DFT results

Calculations on 1L-ZrNCl on an Ir(100) electrode with r2SCAN+rVV10 yield an unrelaxed W_sep of 0.413 J m-2, an equilibrium interlayer distance deq of 3.15 Å, a contact work function of 5.74 eV and a sheet-induced vacuum level shift of -0.765 eV. Calculations on the CoGa(110) (Pm-3m)/Ag(110) (Fm-3m) interface with r2SCAN+rVV10 yield an ideal work of separation (W_sep) of 2.58 J m-2, a shortest nearest-neighbor distance across the interface of 2.66 Å and a contact potential difference Φ(CoGa) − Φ(Ag) of 0.800 eV. With r²SCAN, we obtain for a (310) slab of Hf5BN4 (space group I4/m) a surface energy σ of 1.7 J m-2. With r2SCAN+rVV10 with HSE06 band edges, we obtain for a Nb(111) (Im-3m)/La2O3(0001) (P-3m1) Schottky contact (remark: this method failed a lab check: a barrier's change between two metals on one substrate) a Schottky barrier to the conduction band of 1.29 eV and a Schottky barrier to the valence band of 3.98 eV. With r2SCAN+rVV10 with HSE06 band edges, we obtain for Fm-3m Na2Se(110) on F-43m CdTe(110) a valence-band edge of Na2Se above that of CdTe of -1.19 eV and a conduction-band edge of Na2Se above that of CdTe of 0.469 eV. Calculations on NbGe2 (space group I4/mmm) with r²SCAN yield a formation energy per atom of -0.2 eV atom⁻¹. Experimentally, NbGe2 (P6222) has a formation enthalpy of -20.8 kcal/mol, or -0.301 eV/atom (298 K). Calculations on the ZrGe2(010) (Cmcm)/Cu(100) (Fm-3m) interface with r2SCAN+rVV10 yield a shortest nearest-neighbor distance across the interface of 2.38 Å. Calculations on the junction between Sn0.125Ge0.875 and Ge0.71875Si0.28125, strained to Ge (001) with HSE06 + SOC yield a conduction-band edge of Ge0.71875Si0.28125 above that of Sn0.125Ge0.875 of -0.0323 eV, a valence-band edge of Sn0.125Ge0.875 above that of Ge0.71875Si0.28125 of 0.423 eV and a calculated band gap Eg of Ge0.71875Si0.28125 of 0.774 eV. Calculations on the TiO(20-1) (C2/m)/YP(100) (Fm-3m) interface with r2SCAN+rVV10 yield an ideal work of separation (W_sep) of 1.53 J m-2, a shortest nearest-neighbor distance across the interface of 2.36 Å and a contact potential difference Φ(TiO) − Φ(YP) of -1.23 eV. Calculations on a Th3N4(0001) (R-3m)/CuInS2(101) (I-42d) heterostructure with r2SCAN+rVV10 with HSE06 band edges yield a valence-band edge of Th3N4 above that of CuInS2 of -0.0474 eV and a conduction-band edge of Th3N4 above that of CuInS2 of 0.999 eV. With r2SCAN+rVV10, we obtain for the GaP(110) (F-43m)/BaGeO3(001) (P212121) interface an ideal work of separation (W_sep) of 0.903 J m-2, a shortest nearest-neighbor distance across the interface of 2.00 Å and an interfacial dipole of 2.46 eV. With r2SCAN+rVV10 with HSE06 band edges, we obtain for a NiSi(001) (Pnma)/BaSe3(001) (P-421m) Schottky contact (remark: this method failed a lab check: a barrier's change between two metals on one substrate) a Schottky barrier to the conduction band of 0.973 eV and a Schottky barrier to the valence band of 0.885 eV. Calculations on IrGe deposited on Ge(111) with r²SCAN yield an interface energy per unit area of 0.487 J m-2. With r2SCAN+rVV10 with HSE06 band edges, we obtain for Fm-3m BaF2(111) on P21/c XeF3(10-1) a valence-band edge of BaF2 above that of XeF3 of -0.0902 eV and a conduction-band edge of BaF2 above that of XeF3 of 4.51 eV. Calculations on Zr3SiO8 (space group I-42m) with r²SCAN yield a cell volume per atom of 11 Å³ per atom. Calculations on the NbN(100) (Fm-3m)/Ge2Sb2Te5(0001) (P-3m1) interface with r2SCAN+rVV10 (remark: this method failed a lab check: work of separation) yield an ideal work of separation (W_sep) of 0.714 J m-2.